Simulation summary

At the r2SCAN+rVV10 with HSE06 band edges level, P-31m Ta2N(0001) on Pn-3m SiC2N4(111) (remark: this method failed a lab check: a barrier's change between two metals on one substrate) shows an electron barrier of 3.28 eV and a hole barrier of 2.29 eV.

According to r2SCAN with HSE06 band edges, a GdSi₂/Si (110) stack, with Pt segregation (remark: this method failed its lab check; 4f levels left out) has an electron barrier of 0.75 eV and a hole barrier of 0.37 eV.

At the r2SCAN with HSE06 band edges level, a Zr₃Fe/4H-SiC (0001) stack (remark: this method failed its lab check) shows an electron barrier of 1.30 eV and a hole barrier of 1.83 eV.

At the r2SCAN with HSE06 band edges level, TiPt3 on AlN(0001) (remark: this method failed its lab check) shows an electron barrier of 3.61 eV and a hole barrier of 2.00 eV.

According to r2SCAN+rVV10 with HSE06 band edges, Sb(0001) on AlN(11−20) (wurtzite structure) has an electron barrier of 3.27 eV.

At the r2SCAN with HSE06 band edges level, a Ti₂Cu₃/c-BN (001) stack (remark: this method failed its lab check) shows an electron barrier of 2.91 eV and a hole barrier of 2.87 eV.

According to r2SCAN with HSE06 band edges, a ZrSi₂/CdZnTe₂ (001) stack (remark: this method failed a lab check: a barrier's change between two contacts on one III–V crystal; this method failed a lab check: a barrier's change between two nitrides or other such compounds on Si or Ge) has an electron barrier of 0.71 eV and a hole barrier of 0.76 eV.

At the r2SCAN+rVV10 with HSE06 band edges level, an Ir (111)/baddeleyite-structured HfO₂ (1̄11) stack shows an electron barrier of 2.59 eV.

According to r2SCAN meta-GGA, Al impurity on a mixed (Ge,Si) site at the interface between C49-TiSi₂(010) and Si₀.₅Ge₀.₅(001) (1.62×10¹⁴ cm⁻²) (remark: a nearly equal site gives another shift; the Fermi level reaches a band edge; an idealized interface; this method failed its lab check) has an electron barrier of 0.61 eV and a hole barrier of -0.02 eV.

According to r2SCAN+rVV10 with HSE06 band edges, Fm-3m Pt(100) on Pnnm RuP2(101) (remark: this method failed a lab check: a barrier's change between two metals on one substrate) has an electron barrier of 0.63 eV and a hole barrier of 0.41 eV.

According to r2SCAN with HSE06 band edges, a GdB₂/SiGe (001) stack (remark: this method failed its lab check; 4f levels left out) has an electron barrier of 0.51 eV and a hole barrier of 0.53 eV.

According to r2SCAN+rVV10 with HSE06 band edges, an AgMg (110)/tetragonal zirconia-structured ZrO₂ (101) stack has an electron barrier of 1.10 eV.

According to r2SCAN+rVV10 with HSE06 band edges, a R3̄m Bi (0001) contact to Pmc2₁ AlInN₂ (100) [wurtzite (11-20)] (remark: this method failed a lab check: a barrier's change between two metals on one substrate) has an electron barrier of 0.80 eV and a hole barrier of 1.72 eV.

At the r2SCAN+rVV10 with HSE06 band edges level, an I4/mmm Pt₂Si (112) contact to P4mm BaTiO₃ (110) (remark: this method failed a lab check: a barrier's change between two metals on one substrate) shows an electron barrier of 0.02 eV and a hole barrier of 3.27 eV.

At the r2SCAN with HSE06 band edges level, a HfSi₂/Ge (110) stack shows an electron barrier of 0.46 eV and a hole barrier of 0.19 eV.

According to r2SCAN+rVV10 with HSE06 band edges, P63/mmc Ta4AlC3(0001) on Cmcm BaPdS2(110) (remark: this method failed a lab check: a barrier's change between two metals on one substrate) has an electron barrier of 0.35 eV and a hole barrier of 0.86 eV.

According to r2SCAN+rVV10 with HSE06 band edges, a Fm3̄m HfN (100) contact to F4̄3m GaAs (110) (remark: this method failed a lab check: a barrier's change between two metals on one substrate) has an electron barrier of 1.21 eV and a hole barrier of 0.10 eV.

According to r2SCAN with HSE06 band edges, a Sc/c-BN (001) stack (remark: this method failed its lab check) has an electron barrier of 3.05 eV and a hole barrier of 2.73 eV.

According to r2SCAN with HSE06 band edges, a La₂Sn₅/InP (001) stack (remark: this method failed its lab check) has an electron barrier of -0.17 eV and a hole barrier of 1.50 eV.

According to r2SCAN with HSE06 band edges, a W₅Si₃/Si (111) stack, with La segregation (remark: this method failed its lab check) has an electron barrier of 0.38 eV and a hole barrier of 0.74 eV.

According to r2SCAN with HSE06 band edges, ScB2 on GaAs(001) (remark: this method failed its lab check) has an electron barrier of 0.37 eV and a hole barrier of 0.86 eV.

At the r2SCAN with HSE06 band edges level, TiTe on AlGaSb2(001) (remark: this method failed its lab check) shows an electron barrier of 0.93 eV and a hole barrier of -0.08 eV.

According to r2SCAN with hybrid band edges, Si covered by a-Be₀.₉Ti₀.₁O₁.₁ (remark: a learned potential made the glass; this method failed its lab check) has an electron barrier of 1.553 eV and a hole barrier of 4.008 eV.

At the r2SCAN with HSE06 band edges level, a PdIn/3C-SiC (110) stack (remark: this method failed its lab check) shows an electron barrier of 0.87 eV and a hole barrier of 1.35 eV.

According to r2SCAN with HSE06 band edges, a C₄₉-TiSi₂/6H-SiC (0001) stack (remark: this method failed its lab check) has an electron barrier of 0.75 eV and a hole barrier of 2.15 eV.

At the r2SCAN with HSE06 band edges level, an Au/InGaP₂ (110) stack (remark: this method failed a lab check: a barrier's change between two contacts on one III–V crystal; this method failed a lab check: a barrier's change between two nitrides or other such compounds on Si or Ge) shows an electron barrier of 1.08 eV and a hole barrier of 0.65 eV.

At the r2SCAN with HSE06 band edges level, Al on H-terminated diamond(111) (remark: this method failed its lab check) shows an electron barrier of 4.81 eV and a hole barrier of 0.49 eV.

According to r2SCAN+rVV10 with HSE06 band edges, monolayer ZrSe3 on Td-WTe2 (remark: this method failed a lab check: a barrier's change between two contacts, against spectra) has an electron barrier of 0.371 eV and a hole barrier of 0.853 eV.

According to r2SCAN with HSE06 band edges, a ZrIr₃/InAlAs₂ (001) stack (remark: this method failed its lab check) has an electron barrier of 0.69 eV and a hole barrier of 0.67 eV.

According to r2SCAN with HSE06 band edges, a NiSi/Si (111) stack, with H segregation (remark: this method failed its lab check) has an electron barrier of 0.56 eV and a hole barrier of 0.56 eV.

According to r2SCAN with HSE06 band edges, a RhPb₂/ZnO (0001) stack (remark: this method failed its lab check) has an electron barrier of -0.55 eV and a hole barrier of 3.05 eV.

At the r2SCAN with HSE06 band edges level, a ZrOs₂/SiGe (110) stack (remark: this method failed its lab check) shows an electron barrier of 0.47 eV and a hole barrier of 0.57 eV.